First-principles data

aqueous Ge-O scission with H3PO4 as the etching species (Ge(OH)3-OGe(OH)3 cluster for GeO2), 4 further explicit waters, etchant at 1 mol/L, associative path by ωB97M-V/C-PCM//B3LYP-D4 (remark: this method missed its lab check) -> Gibbs energy of the reactant complex relative to the separated reactants (25 °C) 15.8 kJ/mol, Gibbs energy of the first transition state relative to the separated reactants (Ge-O forms, 25 °C) 42.0 kJ/mol, Gibbs energy of the first intermediate relative to the separated reactants (adduct, 25 °C) 7.7 kJ/mol, Gibbs energy of the second transition state relative to the separated reactants (H transfer, 25 °C) 25.9 kJ/mol, Gibbs energy of the second intermediate relative to the separated reactants (adduct, 25 °C) 17.4 kJ/mol, Gibbs energy of the third transition state relative to the separated reactants (Ge-O breaks, 25 °C) 19.9 kJ/mol
0.25 ML O(hcp)/Ru(0001)-(2×2), Si atom (in Cl3Si; bonded to 3 Cl, and to O of the surface) of the adsorbed product of the step Si2Cl6 → SiCl3* + SiCl3* (SiCl3 = trichlorosilyl), coverage 0.99 per nm² by RPBE ΔSCF on r2SCAN+rVV10 geometries (remark: not checked against measurements; the product may have lower forms) -> core-level Si 2p3/2 binding-energy shift (relative to Si bonded to 3 Cl and Si in gaseous Si2Cl6, after adding the adsorbate-free surface's work function) -1.69 eV
In dangling bond with two As and two O back-bonds close to the interface between Al2O3 and the In-terminated InAs(001) surface, 1.0 Å into the InAs from interface 1, the upper cation-terminated (001) face of InAs against Al2O3, total charge 0, reaction: In• + NH3 → In-NH2 + H by HSE06 + transition-state theory with a kT/h prefactor (remark: one path at one site in one model; the released atom ends up bonded, not free; an end point may not be fully relaxed; may include a change elsewhere in the stack; not checked against measurements) -> log10 of the zero-point-corrected reverse rate per second (at 125 °C) 0.9, log10 of the zero-point-corrected reverse rate per second (at 400 °C) 6.0
amorphous SiO2 slab carrying 4.1 F atoms per nm² of surface, etch step (*O)SiF3 + HF(g) + H2O(g) → *OH + H2O(g) + SiF4(g) (HF breaking the last Si-O back bond, with H2O as the proton's relay; once the site has reacted with 2 HF), at the Si that starts bonded to F at 1.56, F at 1.57, F at 1.57 and O at 1.60 Å, whose 1.60 Å bond breaks, 1.45 nm² cell by HSE06-D3(BJ)//r2SCAN+rVV10 with a ωB97M-V cluster correction (remark: r2SCAN+rVV10 missed its lab check on barriers; a higher saddle may lie on the way; one patch of a glass that a learned potential made; one site of one small amorphous model; the saddle covers only part of the step; the saddle may be that of another motion; the surface is metastable, as it has a lower form) -> activation barrier (from the adsorbed state) 0.89 eV, transition-state energy (relative to the separated reactants) -0.18 eV, reverse barrier (from the adsorbed products) 0.66 eV, overall barrier (largest rise from any state to a later one, desorption included) 1.09 eV
gaseous BiBr2, name: bismuth dibromide by binary-encounter-Bethe (BEB) theory on G0W0 levels//ωB97X-D3(BJ) (remark: not checked against measurements) -> electron-impact ionization rate coefficient (Maxwellian electrons, kT = 2 eV) 7.8e-16 m³/s, electron-impact ionization rate coefficient (Maxwellian electrons, kT = 3 eV) 5.4e-15 m³/s, electron-impact ionization rate coefficient (Maxwellian electrons, kT = 5 eV) 2.9e-14 m³/s, electron-impact ionization rate coefficient (Maxwellian electrons, kT = 10 eV) 1.3e-13 m³/s
monoclinic ZrO2 (space group P21/c), Hf on Zr's site next to N on O's site, charge +4, at a 3-fold site of O, C1 symmetry, local vibrational mode: the 2nd highest of 2, an asymmetric O-N-O stretch by RPBE at r2SCAN's lattice (remark: its lab check passed, but had no case like this) -> harmonic wavenumber 909 cm-1
baddeleyite-type HfO2, Tc replacing Hf, charge -2, spin 1/2, about C1 symmetry, nucleus: O with 2 Hf at 2.00 to 2.03 Å and 1 Tc at 2.07 Å, 2.07 Å from the atom with the most spin by r2SCAN on HSE06 geometries (remark: in a test radical the isotropic part was over 25% off the all-electron value) -> isotropic ¹⁷O hyperfine coupling a -0.23 MHz, axial ¹⁷O hyperfine coupling b (A∥ = a + 2b) -4.25 MHz
wurtzite GaN (space group No. 186), Mn dopant on a Ga site adjacent to a B dopant on a Ga site (MnGa–BGa), charge 0, C1 symmetry, local vibrational mode: the 4th highest of 9, mostly of atoms other than the defect's B, in a phonon gap by DFT (r2SCAN) -> share of the mode's kinetic energy (on a nearby N, the highest in share of 3 such) 0.17, share of the mode's kinetic energy (on an N 1.66 Å from the defect's B) 0.15, share of the mode's kinetic energy (on an N 1.62 Å from the defect's B) 0.14, share of the mode's kinetic energy (on a nearby N, the 2nd highest in share of 3 such) 0.12, share of the mode's kinetic energy (on a nearby N, the 3rd highest in share of 3 such) 0.12, share of the mode's kinetic energy (on an N 1.68 Å from the defect's B) 0.04
2H-MoS2 (space group No. 194), Ti dopant on a Mo site adjacent to a C dopant on a S site (TiMo–CS), 2H polytype, at the measured lattice, charge 0, atom: S with 1 C at 2.01 Å, 2 Mo at 2.42 Å and 1 Ti at 2.43 Å, 2.0 Å from the defect by DFT (r2SCAN) -> Bader charge of S (ground state) -0.45 e, change in the Bader charge of S (from the perfect crystal) 0.18 e
rhombohedral FOY (space group No. 166), P dopant on an Y site (PY) by r2SCAN with HSE06 band edges -> zero phonon line (hole capture at charge -2) 4.96 eV, relaxation energy (hole capture at charge -2) 1.28 eV, mean phonon energy (hole capture at charge -2) 62 meV, lower bound on the Huang Rhys factor (hole capture at charge -2) 20.5, classical barrier to nonradiative capture (hole capture at charge -2) 2.66 eV, emission width at 300 K (hole capture at charge -2) 0.73 eV
cubic CHf (space group No. 225), vacancy-assisted Ni migration, on Hf's site, paired with a vacancy of Hf by PBEsol on r2SCAN geometries (remark: the same calculation in r2SCAN missed its lab check; a lower path may be missing) -> activation energy of diffusion at a fixed vacancy concentration 2.32 eV
bixbyite In2O3 (space group Ia-3), C on O's site next to interstitial H, net spin 1 μB at charge +2 and 0 μB at charge +1 by HISS (remark: it has rearranged away from the named sites; one charge is never the lowest (negative U); the host also self-traps holes; such values missed their lab check) -> emission width at 0 K (hole capture at charge +1) 0.48 eV
the reaction CH3OH* → CH2OH* + H* on Ir(111) precovered with 9.7 O per nm², 1.03 nm² cell by harmonic transition-state theory on rev-vdW-DF2 (remark: this method missed its lab check on clean surfaces' barriers; the barrier may be too high, as the path starts above the reactants' lowest state; the layer rearranges into a higher form than its reference, and a lower one may exist; the search may have missed a lower arrangement of the layer) -> log10 of the reaction probability per collision from the gas (300 °C, if the layer doesn't block it) -9.1
Ge-I, vacancy adjacent to a substitutional As atom (VGe–AsGe), net spin 0 μB at charge -1 and 1 μB at charge -2 by HISS (remark: the spin is unsure; such values missed their lab check) -> vertical emission energy if radiative (electron capture at charge -1) 0.40 eV, vertical photoionization energy (electron release from charge -2) 0.61 eV, vertical emission energy if radiative (hole capture at charge -2) 0.46 eV, vertical photoionization energy (hole release from charge -1) 0.66 eV
H2SO5-induced oxidation in water of the Si–Ge linkage in a SiH(GeH3)2–GeH3 cluster representing SiGe, 3 further explicit waters, etchant at 1 mol/L, its parts already together, one-step oxidation by ωB97M-V/SMD//B3LYP-D4 (remark: this method missed its lab check; ωB97M-V's barriers for Ge and SiGe are far above those from measured etch rates) -> Gibbs energy barrier at 25 °C (largest rise from the reactants or any minimum reached first) 142.8 kJ/mol, log10 of the Eyring rate per bond in s⁻¹ (25 °C, 1 mol/L of preassociated etchant) -12.2
Ag segregant at the N-terminated Mo(110)/WC-type TaN(0001) coincidence interface, substituting on the most open Mo site, one solute atom per 1.05 nm², matched at 15:14 surface cells, rotated by 0.4°, TaN strained by 1.4% and -0.7% by DFT (r2SCAN) (remark: not checked against measurements; an idealized interface, with no sites tried inside the TaN) -> segregation energy from a substitutional site in bulk Mo (negative if bound) -0.34 eV
α-Al2O3 (space group No. 167), N dopant on an O site adjacent to a Ga dopant on an Al site (NO–GaAl), charge +2, spin 1/2, about C1 symmetry, nucleus: Al with 6 O at 1.84 to 2.04 Å, 2.88 Å from the atom with the most spin by r2SCAN on HSE06 geometries (remark: the isotropic part lacks core polarization) -> isotropic ²⁷Al hyperfine coupling a 15.3 MHz, axial ²⁷Al hyperfine coupling b (A∥ = a + 2b) 2.16 MHz
ferroelectric LiNbO3, Pt dopant on a Nb site (PtNb) by hybrid DFT (HSE06) (remark: this charge state isn't settled) -> distance from the Pt atom to its nearest neighbour, O (charge +4) 1.91 Å, displacement of the Pt atom from the lattice site (charge +4) 0.22 Å, distance from the Pt atom to its nearest neighbour, O (charge +3) 1.92 Å, displacement of the Pt atom from the lattice site (charge +3) 0.21 Å, distance from the Pt atom to its nearest neighbour, O (charge +2) 1.91 Å, displacement of the Pt atom from the lattice site (charge +2) 0.22 Å
amorphous indium gallium zinc oxide with an atomic ratio of In:Ga:Zn = 4:1:1, O atom (neighbours In at 2.07 Å (which has 5 O), In at 2.14 Å (4 O), In at 2.20 Å (6 O); 2.36 Å from the defect) at an O vacancy (charge +2; the missing O was bonded to 4 In; nearest metals In at 2.2 Å, In at 2.5 Å, In at 2.5 Å, In at 2.6 Å and In at 3.1 Å) by HSE06 ΔSCF on r2SCAN geometries (remark: not checked against measurements; a learned potential made the glass; without the cell's charged background, about 0.2 eV higher per unit of positive charge) -> core-level O 1s binding-energy shift (relative to its element's mean in the defect-free film) 0.55 eV
orthorhombic PdSi (space group No. 62), freestanding (010) thin film (t = 1.38 nm), 8 atomic layers, 300 K, current along [100] by RPBE on rescaled r2SCAN geometries (remark: not checked against measurements) -> ballistic conductance per width 8.44 G₀/nm, ballistic conductance per cross-sectional area 0.469 ×10¹⁵ S/m², ratio to the bulk's ballistic conductance per area 0.807, ratio to the bulk's conductivity (at the same constant relaxation time) 0.507
amorphous Ga-Zn oxide (Ga:Zn = 1:1), O atom (neighbours Ga at 1.85 Å (which has 4 O), Ga at 1.88 Å (5 O), Zn at 1.95 Å (4 O)), defect-free, quenched sample 1, 1 eV broadening, energy scale calibrated to ZnO's measured peak by LAK with a full core hole on r2SCAN geometries (remark: such values missed their lab check; a learned potential made the glass) -> onset of the O K-edge absorption (where the cross-section reaches 0.25 Mb) 532.77 eV, centroid of the O K-edge absorption (over 528 to 548 eV) 538.99 eV, peak energy of the O K-edge absorption (1st of 3 peaks) 534.5 eV, peak energy of the O K-edge absorption (2nd of 3 peaks) 537.6 eV, peak energy of the O K-edge absorption (3rd of 3 peaks) 540.1 eV
a rearranged form of bare β-Si3N4(0001), after adsorbing 0.7 HF per nm², 1.50 nm² cell by rev-vdW-DF2//r2SCAN+rVV10 -> shift of the vacuum level from the unmodified surface (against the potential deep in the slab) -0.19 eV
Ce-substituted Pca2₁ Hf0.5Zr0.5O2, 12.5% of cation sites, (001) film at -2% biaxial strain, one quasi-random Hf14Zr14Ce4O64 cell, lowest unconstrained path found for polarization reversal in 32 formula units by r2SCAN+rVV10 (remark: not checked against measurements) -> switching barrier 33.2 meV per formula unit
polar o-Hf0.5Zr0.5O2 with 3.12% of the cations replaced by Ba and 1.56% of the O sites left vacant as compensation, (111) film at 0% biaxial strain, one quasi-random Zr16Hf15BaO63 cell, uniform polarization reversal through the tetragonal structure by DFT (LDA) (remark: the same calculation in r2SCAN+rVV10 missed its lab check; real films switch at far lower fields) -> intrinsic coercive field from the path's steepest slope (forward) 11.7 MV/cm, intrinsic coercive field from the path's steepest slope (backward) 5.0 MV/cm
SiH3(NMe2) adsorbed on zinc-blende ZnS(110), with one H2S for each top Zn, a third of them split into SH and H, coverage 0.82 per nm², reacted: SiC2H10N (with H from the surface, unbound) by ωB97M-V//r2SCAN+rVV10 (remark: not checked against measurements; the surface is metastable, as it has a lower form; other products may be lower) -> reactive adsorption energy from the gas (negative if exothermic) -0.92 eV
cubic C (space group No. 227), Fe interstitial defect (Fe_{i}), charge +2 by hybrid DFT (HSE06) (remark: from a small supercell, whose images affect the defect strongly) -> distance from Fe to C (the 8th to 10th nearest C) 1.93 Å, stretching force constant between Fe and C (the 8th to 10th nearest C) 14.6 eV/Å²
amorphous indium gallium zinc oxide with an atomic ratio of In:Ga:Zn = 3:1:1, O atom (neighbours Ga at 1.86 Å (which has 4 O), Zn at 1.92 Å (4 O), In at 2.09 Å (6 O); 2.47 Å from the defect) at an O vacancy holding two H (charge 0; as two H on metals; the missing O was bonded to 1 In and 2 Ga; nearest metals Ga at 2.0 Å, Ga at 2.2 Å, In at 2.7 Å, In at 3.4 Å and In at 3.6 Å) by DFT (r2SCAN) (remark: not checked against measurements; a learned potential made the glass; with the core hole its sign may differ) -> initial-state O 1s binding-energy shift (relative to its element's mean in the defect-free film) -0.33 eV, initial-state O 1s binding-energy shift (relative to the same atom without the defect) 0.65 eV
reactant complex of the gas-phase ligand exchange Mo((CH3)3CN)2Cl2 + BH3 → MoH((CH3)3CN)2Cl + BH2Cl, singlet by ωB97M-V//ωB97X-D3(BJ) (remark: not checked against measurements) -> enthalpy at 298 K relative to the separated reactants -123.9 kJ/mol
dissociation of adsorbed cyclo[CH(SiCl)CHCHCHCH] into adsorbed cyclo[CH(Si)CHCHCHCH] and adsorbed Cl on the Ni/Si-terminated NiSi(010) slab (axis convention b < a < c) by harmonic transition-state theory on optB88-vdW//rev-vdW-DF2 (remark: the same calculation in rev-vdW-DF2 missed its lab check on barriers) -> log10 of the backward rate constant in s⁻¹ (300 °C, per site at unit coverages) 9.4
a shorted capacitor of wurtzite Al0.67Sc0.33N (0001) on Pt(111) and under Hf-ended HfN(111), 8 cation planes thick, ordered alloy with zigzag chains of the rarer cation, fcc Pt and rock-salt HfN strained to fit the film, abrupt single-domain model, polarized toward the top interface, at the interface that the polarization points away from by r2SCAN+rVV10 (remark: not checked against measurements) -> distance from the film's outermost cations to the electrode's first plane 2.55 Å, buckling of the electrode's first plane 0.42 Å, Bader charge of the nearer half of the electrode 0.42 e/nm², mean Bader charge of the film's outermost N -1.85 e, greatest height of the film's N beyond its outermost cations 0.47 Å
gas-phase dissociative ionization e⁻ + BCl2(iPr-amd) → BCl(iPr-amd) + Cl⁺ + 2 e⁻, iPr-amd: N,N'-diisopropylacetamidinato by PBE0-D3(BJ)//ωB97X-D3(BJ) (remark: not checked against measurements) -> thermochemical threshold energy at 0 K 17.38 eV
hydroxylated hexagonal La2O3(0001), with 10.0 OH per nm², band of the bend of OH bonded to two La (mixed with the bend of OH bonded to three La; the 2nd highest in wavenumber of 3 such; one mode per cell) at the reacting site before the step O-H* + HfCl4 → O-HfCl3* + HCl, 1.2 nm² cell by DFT (PBEsol) (remark: such values missed their lab check in r2SCAN+rVV10; one of several forms of this termination) -> harmonic wavenumber 697 cm-1